| compound | space group | case | observed | functional | remark | surface energy [J/m2] |
|---|---|---|---|---|---|---|
| hexagonal InTe | #194 | (10-10) face, film thickness 15.0 Å | - | MACE-MPA-0 (machine-learned potential) | - | 0.17 |
| trigonal AuCuSb2 | #164 | (10-10) face, film thickness 3.7 Å | - | DFT-r2SCAN | doubtful: it includes the strain energy of another functional's geometry | 0.28 |
| rhombohedral ordered AlP0.5As0.5 | #160 | (11-20) face, film thickness 5.9 Å | - | DFT (LDA) | doubtful: it includes the strain energy of another functional's geometry | 1.03 |
| tetragonal HfO2 | - | (100) face, film thickness 8.9 Å | - | DFT-r2SCAN | doubtful: it includes the strain energy of another functional's geometry | 1.77 |
| trigonal NbMo2 | #164 | (10-10) face, film thickness 3.9 Å | - | WC | doubtful: it includes the strain energy of another functional's geometry | 3.10 |
| rock salt PbTe | - | (001) face, film thickness 16.1 Å | - | TPSS | doubtful: it includes the strain energy of another functional's geometry | 0.18 |
| hcp Ni | - | (0001) face, film thickness 4.0 Å | Ni (Fm-3m): mean surface energy 2.385 J/m² (high temperature, printed temperature unit doubtful) | DFT-PBEsol | - | 2.22 |
| tetragonal WSi2 | I4/mmm | (001) surface, 11.7 Å film | - | PW91 | doubtful: it includes the strain energy of another functional's geometry | 2.43 |
| orthorhombic Ta2O5 | #59 | (010) face, film thickness 6.5 Å | - | DFT-PBE | - | 0.70 |
| PdSeS | Pca21 | (100) surface, 8.7 Å film | - | DFT-PBEsol | - | 0.63 |
| 15R-ZnS | - | (11-20) face, film thickness 7.7 Å | - | PBE+D3(BJ) | doubtful: it includes the strain energy of another functional's geometry | 0.74 |
| orthorhombic Ni3Sn | #59 | (100) face, film thickness 4.2 Å | - | DFT (LDA) | doubtful: it includes the strain energy of another functional's geometry | 1.81 |
| TiNi3Al2 | P-3m1 | (11-20) surface, 6.1 Å film | - | DFT-PBE | doubtful: it includes the strain energy of another functional's geometry | 1.85 |
| orthorhombic TaVP2 | #44 | (010) face, film thickness 9.9 Å | - | optB86b-vdW | doubtful: it includes the strain energy of another functional's geometry | 2.97 |
| CdNiO2 | P3m1 | (11-20) surface, 4.9 Å film | - | DFT (LDA) | - | 0.76 |
| Ni2GeSi | Pmn21 | (100) surface, 5.0 Å film | - | DFT-PBE | doubtful: it includes the strain energy of another functional's geometry | 1.60 |
| Cu3Al | Pmmn | (100) surface, 8.5 Å film | - | PBEsol+D3(BJ) | doubtful: it includes the strain energy of another functional's geometry | 2.48 |
| trigonal VMoAs2 | #164 | (10-10) face, film thickness 11.4 Å | - | DFT-PBE | - | 1.28 |
| Ca6AuMg | C2/m | (100) surface, 11.8 Å film | - | DFT-PBEsol | doubtful: it includes the strain energy of another functional's geometry | 0.44 |
| tetragonal ScMo2Ga4 | #139 | (101) face, film thickness 12.3 Å | - | DFT-PBE | doubtful: it includes the strain energy of another functional's geometry | 1.23 |
| orthorhombic TiAl2 | #65 | (100) face, film thickness 5.9 Å | - | EAM (force field) | - | 1.02 |
| orthorhombic HfSiO4 | #65 | (010) face, film thickness 9.8 Å | - | DFT-PBE | - | 1.34 |
| millerite (NiS) | R3m | (11-20) surface, 9.4 Å film | - | SevenNet-l3i5 (machine-learned potential) | - | 0.33 |
| tetragonal NiCuAl | #107 | (110) face, film thickness 8.2 Å | - | DFT-PBEsol | - | 1.66 |
| hcp Ag | - | (0001) face, film thickness 14.1 Å | Ag (Fm-3m): mean surface energy 1.14 J/m² (crystal-vapour) | SCC-DFTB (tight binding) | - | 1.08 |
| tetragonal Fe2NiNO | #107 | (110) face, film thickness 4.0 Å | - | DFT-PBE | - | 0.76 |
| B20 CoSi | P213 | (001) surface, 4.4 Å film | - | DFT-PBE | - | 1.87 |
| LiSbSe2 | P21/m | (010) surface, 17.2 Å film | - | rev-vdW-DF2 | doubtful: it includes the strain energy of another functional's geometry | 0.21 |
| hexagonal Li3Bi | #194 | (0001) face, film thickness 17.0 Å | - | r2SCAN+D3(BJ) | doubtful: it includes the strain energy of another functional's geometry | 0.48 |
| trigonal ZnNiTe2 | #164 | (10-10) face, film thickness 3.7 Å | - | DFT-PBEsol | - | 0.46 |
| Cd5S3Se2 | I-4m2 | (100) surface, 8.4 Å film | - | DFT (LDA) | doubtful: it includes the strain energy of another functional's geometry | 0.51 |
| hexagonal PbTi3 | #194 | (0001) face, film thickness 4.7 Å | - | rSCAN | doubtful: it includes the strain energy of another functional's geometry | 1.38 |